an isolated Co⁰–Os⁰ atom pair (lowest electronic state found, head-on collision, by centre-of-mass energy) was studied in scalar-relativistic LDA (remark: not checked against measurements), where its distance of closest approach at 300 eV equals 0.849 Å, its distance of closest approach at 1000 eV equals 0.645 Å and its distance of closest approach at 3000 eV equals 0.4705 Å.
Within scalar-relativistic ωB97M-V, an isolated Sc⁰–Fe⁰ atom pair (lowest electronic state found, head-on collision, by centre-of-mass energy) (remark: not checked against measurements) is found to have a distance of closest approach at 1 eV of 1.593 Å, a distance of closest approach at 3 eV of 1.464 Å, a distance of closest approach at 10 eV of 1.281 Å, a distance of closest approach at 30 eV of 1.104 Å, a distance of closest approach at 100 eV of 0.883 Å and a distance of closest approach at 300 eV of 0.690 Å.
Within scalar-relativistic CCSD(T), an isolated pair of neutral V and Nb atoms (lowest electronic state found, head-on collision, by centre-of-mass energy) (remark: not checked against measurements) is found to have a distance of closest approach at 3000 eV of 0.4005 Å.
an isolated Rb⁰–Mo⁰ atom pair (lowest electronic state found, head-on collision, by centre-of-mass energy) was studied in scalar-relativistic LDA (remark: not checked against measurements), where its distance of closest approach at 1 eV equals 2.210 Å, its distance of closest approach at 3 eV equals 1.986 Å, its distance of closest approach at 10 eV equals 1.701 Å, its distance of closest approach at 30 eV equals 1.445 Å, its distance of closest approach at 100 eV equals 1.155 Å and its distance of closest approach at 300 eV equals 0.903 Å.
Within scalar-relativistic PBE0, an isolated He⁰–Ir⁰ atom pair (lowest electronic state found, head-on collision, by centre-of-mass energy) (remark: not checked against measurements; lacks spin-orbit coupling, which matters here) is found to have a distance of closest approach at 1 eV of 1.609 Å, a distance of closest approach at 3 eV of 1.306 Å, a distance of closest approach at 10 eV of 1.089 Å, a distance of closest approach at 30 eV of 0.887 Å and a distance of closest approach at 100 eV of 0.661 Å.
an isolated pair of neutral Rb and Ag atoms (lowest electronic state found, head-on collision, by centre-of-mass energy) was studied in scalar-relativistic CCSD(T) (remark: not checked against measurements), where its distance of closest approach at 1 eV equals 2.136 Å, its distance of closest approach at 3 eV equals 1.969 Å, its distance of closest approach at 10 eV equals 1.706 Å, its distance of closest approach at 30 eV equals 1.442 Å, its distance of closest approach at 100 eV equals 1.153 Å and its distance of closest approach at 300 eV equals 0.916 Å.
Within scalar-relativistic r²SCAN, an isolated Sb⁰–Lu⁰ atom pair (lowest electronic state found, head-on collision, by centre-of-mass energy) (remark: not checked against measurements) is found to have a distance of closest approach at 1 eV of 2.076 Å, a distance of closest approach at 3 eV of 1.981 Å, a distance of closest approach at 10 eV of 1.785 Å, a distance of closest approach at 30 eV of 1.537 Å, a distance of closest approach at 100 eV of 1.243 Å and a distance of closest approach at 300 eV of 0.980 Å.
Within scalar-relativistic ωB97M-V, an isolated Ar⁰–Mn⁰ atom pair (lowest electronic state found, head-on collision, by centre-of-mass energy) (remark: not checked against measurements) is found to have a distance of closest approach at 1000 eV of 0.4806 Å and a distance of closest approach at 3000 eV of 0.3212 Å.
an isolated Al⁰–Bi⁰ atom pair (lowest electronic state found, head-on collision, by centre-of-mass energy) was studied in scalar-relativistic MP2 (remark: not checked against measurements), where its distance of closest approach at 300 eV equals 0.832 Å and its distance of closest approach at 1000 eV equals 0.584 Å.
Within scalar-relativistic r²SCAN, an isolated Kr⁰–La⁰ atom pair (lowest electronic state found, head-on collision, by centre-of-mass energy) (remark: not checked against measurements; r2SCAN's free La atom has a configuration that isn't the lowest in CCSD(T)) is found to have a distance of closest approach at 1 eV of 2.584 Å, a distance of closest approach at 3 eV of 2.292 Å, a distance of closest approach at 10 eV of 1.936 Å, a distance of closest approach at 30 eV of 1.609 Å and a distance of closest approach at 100 eV of 1.261 Å.
an isolated He⁰–Ag⁰ atom pair (lowest electronic state found, head-on collision, by centre-of-mass energy) was studied in scalar-relativistic ωB97M-V (remark: not checked against measurements), where its distance of closest approach at 1000 eV equals 0.2755 Å and its distance of closest approach at 3000 eV equals 0.1552 Å.
an isolated O⁰–Si⁰ atom pair (lowest electronic state found, head-on collision, by centre-of-mass energy) was studied in scalar-relativistic CCSD(T) (remark: not checked against measurements), where its distance of closest approach at 1 eV equals 1.136 Å, its distance of closest approach at 3 eV equals 1.110 Å, its distance of closest approach at 10 eV equals 1.041 Å, its distance of closest approach at 30 eV equals 0.925 Å, its distance of closest approach at 100 eV equals 0.728 Å and its distance of closest approach at 300 eV equals 0.4991 Å.